DFT results

| crystal | symmetry | case | theory | E_vac − EF [eV] |
|---|---|---|---|---|
| palladium tin germanide Pd₇SnGe₂ | I4/mmm, tetragonal | (100) facet, 4.0 Å film | HSE06 | 4.79 |